{"formula": "HfSiO4", "sg": "Cmmm", "case": "(010) surface, 6.6 Å film", "xc": "HSE06@PBE", "E_vac − E_CBM [eV]": 4.62}